Computed values

| Compound | Symmetry | Theory | Result |
|---|---|---|---|
| CuMg(SeO3)2 | C2/m | r2SCAN | electron effective mass for density of states calculations 13 m_0; electron effective density of states (Nc) at 300 K 1.1e+21 cm^-3; energy separation to the next conduction band of the same spin 2.37 eV; m_h* 19 m_0; density-of-states mass m_d* for holes 15 m_0; effective density of states in the valence band at 300 K 1.5e+21 cm^-3 |
| C14H12BrNO | P-1 | r2SCAN+rVV10 | electron effective mass for density of states calculations 6.1 m_0; electron effective density of states (Nc) at 300 K 3.8e+20 cm^-3; ΔE to next CB 0.00 eV; m_h* 20 m_0; density-of-states mass m_d* for holes 12 m_0; effective density of states in the valence band at 300 K 1.1e+21 cm^-3 |
| BaCe2FeS5 | I4/mcm | r2SCAN | electron effective mass for density of states calculations 5.8 m_0; electron effective density of states (Nc) at 300 K 3.5e+20 cm^-3; energy separation to the next conduction band of the same spin 0.02 eV; energy of the opposite-spin conduction band minimum above the CBM 0.19 eV; density-of-states mass m_d* for holes 16 m_0; effective density of states in the valence band at 300 K 1.7e+21 cm^-3 |
| NaICl3 | C2/m | r2SCAN+rVV10 | electron effective mass for density of states calculations 3.3 m_0; electron effective density of states (Nc) at 300 K 1.5e+20 cm^-3; ΔE to next CB 1.30 eV; m_h* 7.6 m_0; density-of-states mass m_d* for holes 11 m_0; effective density of states in the valence band at 300 K 9.6e+20 cm^-3 |
| mercury pyroantimonate pyrochlore | - | r2SCAN | electron effective mass for density of states calculations 0.18 m_0; electron effective density of states (Nc) at 300 K 1.8e+18 cm^-3; ΔE to next CB 2.41 eV; m_h* 3.6 m_0; density-of-states mass m_d* for holes 18 m_0; effective density of states in the valence band at 300 K 1.9e+21 cm^-3 |
| ZnNiTcO4 | P1 | r2SCAN+U | electron effective mass for density of states calculations 7.3 m_0; electron effective density of states (Nc) at 300 K 4.9e+20 cm^-3; energy separation to the next conduction band of the same spin 0.09 eV; m_h* 8.2 m_0; density-of-states mass m_d* for holes 9.5 m_0; effective density of states in the valence band at 300 K 7.4e+20 cm^-3 |
| CsCdRhBr6 | P312 | r2SCAN+rVV10 | electron effective mass for density of states calculations 12 m_0; electron effective density of states (Nc) at 300 K 1e+21 cm^-3; ΔE to next CB 0.02 eV; m_h* 9.1 m_0; density-of-states mass m_d* for holes 11 m_0; effective density of states in the valence band at 300 K 9.7e+20 cm^-3 |
| PbZrS3 | Pnma | r2SCAN | electron effective mass for density of states calculations 2.0 m_0; electron effective density of states (Nc) at 300 K 7.2e+19 cm^-3; ΔE to next CB 0.00 eV; m_h* 1.2 m_0; density-of-states mass m_d* for holes 1.9 m_0; effective density of states in the valence band at 300 K 6.3e+19 cm^-3 |
| La2US5 | Pnma | r2SCAN | electron effective mass for density of states calculations 0.62 m_0; electron effective density of states (Nc) at 300 K 1.2e+19 cm^-3; energy separation to the next conduction band of the same spin 0.08 eV; energy of the opposite-spin conduction band minimum above the CBM 0.35 eV; m_h* 3.0 m_0; density-of-states mass m_d* for holes 1.8 m_0 |
| K2CuSb | Cmcm | r2SCAN+rVV10 | electron effective mass for density of states calculations 0.51 m_0; electron effective density of states (Nc) at 300 K 9.2e+18 cm^-3; ΔE to next CB 0.36 eV; m_h* 1.9 m_0; density-of-states mass m_d* for holes 1.7 m_0; effective density of states in the valence band at 300 K 5.7e+19 cm^-3 |
| scheelite-type praseodymium arsenate | - | r2SCAN | electron effective mass for density of states calculations 1.4 m_0; electron effective density of states (Nc) at 300 K 4e+19 cm^-3; ΔE to next CB 0.89 eV; m_h* 5.6 m_0; density-of-states mass m_d* for holes 11 m_0; effective density of states in the valence band at 300 K 8.6e+20 cm^-3 |
| TlBiCdCl6 | P-31c | r2SCAN+rVV10 | electron effective mass for density of states calculations 3.7 m_0; electron effective density of states (Nc) at 300 K 1.8e+20 cm^-3; ΔE to next CB 0.00 eV; m_h* 1.4 m_0; density-of-states mass m_d* for holes 1.3 m_0; effective density of states in the valence band at 300 K 3.7e+19 cm^-3 |
| Rb2LiSrCl5 | Cmc21 | r2SCAN+rVV10 | electron effective mass for density of states calculations 0.48 m_0; electron effective density of states (Nc) at 300 K 8.4e+18 cm^-3; ΔE to next CB 0.08 eV; m_h* 11 m_0; density-of-states mass m_d* for holes 10 m_0; effective density of states in the valence band at 300 K 8e+20 cm^-3 |
| Na2Mn2SnS6 | C2/m | r2SCAN | electron effective mass for density of states calculations 7.9 m_0; electron effective density of states (Nc) at 300 K 5.5e+20 cm^-3; energy separation to the next conduction band of the same spin 0.00 eV; m_h* 3.9 m_0; density-of-states mass m_d* for holes 8.6 m_0; effective density of states in the valence band at 300 K 6.4e+20 cm^-3 |
| Cs2NaAmBr6 | Fm-3m | r2SCAN+rVV10 | electron effective mass for density of states calculations 2.5 m_0; electron effective density of states (Nc) at 300 K 1e+20 cm^-3; energy separation to the next conduction band of the same spin 3.48 eV; energy of the opposite-spin conduction band minimum above the CBM 2.65 eV; m_h* 5.4 m_0; density-of-states mass m_d* for holes 7.2 m_0 |
| Y6CrGe2S14 | P1 | r2SCAN | electron effective mass for density of states calculations 7.4 m_0; electron effective density of states (Nc) at 300 K 5.1e+20 cm^-3; energy separation to the next conduction band of the same spin 0.01 eV; m_h* 20 m_0; density-of-states mass m_d* for holes 7.0 m_0; effective density of states in the valence band at 300 K 4.6e+20 cm^-3 |
| Er2CuB4O10 | P21/c | r2SCAN | electron effective mass for density of states calculations 10 m_0; electron effective density of states (Nc) at 300 K 8.2e+20 cm^-3; energy separation to the next conduction band of the same spin 0.00 eV; energy of the opposite-spin conduction band minimum above the CBM 3.62 eV; m_h* 37 m_0; density-of-states mass m_d* for holes 13 m_0 |
| CsCuMn2Cl8 | P-3 | r2SCAN+U+rVV10 | electron effective mass for density of states calculations 4.8 m_0; electron effective density of states (Nc) at 300 K 2.6e+20 cm^-3; energy separation to the next conduction band of the same spin 0.02 eV; energy of the opposite-spin conduction band minimum above the CBM 3.87 eV; m_h* 3.1 m_0; density-of-states mass m_d* for holes 3.1 m_0 |
| Bi(TeO3)F | Pca21 | r2SCAN | electron effective mass for density of states calculations 3.3 m_0; electron effective density of states (Nc) at 300 K 1.5e+20 cm^-3; ΔE to next CB 0.00 eV; m_h* 3.6 m_0; density-of-states mass m_d* for holes 5.3 m_0; effective density of states in the valence band at 300 K 3e+20 cm^-3 |
| AcBrCl2 | Pm | r2SCAN+rVV10 | electron effective mass for density of states calculations 0.79 m_0; electron effective density of states (Nc) at 300 K 1.8e+19 cm^-3; ΔE to next CB 0.56 eV; m_h* 3.5 m_0; density-of-states mass m_d* for holes 5.2 m_0; effective density of states in the valence band at 300 K 3e+20 cm^-3 |
| Ba3Y2MoO9 | C2/c | r2SCAN | electron effective mass for density of states calculations 3.5 m_0; electron effective density of states (Nc) at 300 K 1.7e+20 cm^-3; ΔE to next CB 0.01 eV; m_h* 5.4 m_0; density-of-states mass m_d* for holes 10 m_0; effective density of states in the valence band at 300 K 7.9e+20 cm^-3 |
| PN4H8At | P4/nbm | r2SCAN+rVV10 | electron effective mass for density of states calculations 0.38 m_0; electron effective density of states (Nc) at 300 K 5.8e+18 cm^-3; ΔE to next CB 1.47 eV; m_h* 1.4 m_0; density-of-states mass m_d* for holes 2.5 m_0; effective density of states in the valence band at 300 K 9.6e+19 cm^-3 |
| Na2HfSeS2 | C2/m | r2SCAN | electron effective mass for density of states calculations 3.3 m_0; electron effective density of states (Nc) at 300 K 1.5e+20 cm^-3; ΔE to next CB 0.03 eV; m_h* 0.84 m_0; density-of-states mass m_d* for holes 0.90 m_0; effective density of states in the valence band at 300 K 2.2e+19 cm^-3 |
| Pd3V2S8 | P-3m1 | r2SCAN+rVV10 | electron effective mass for density of states calculations 1.6 m_0; electron effective density of states (Nc) at 300 K 5.3e+19 cm^-3; ΔE to next CB 0.27 eV; m_h* 1.4 m_0; density-of-states mass m_d* for holes 3.4 m_0; effective density of states in the valence band at 300 K 1.6e+20 cm^-3 |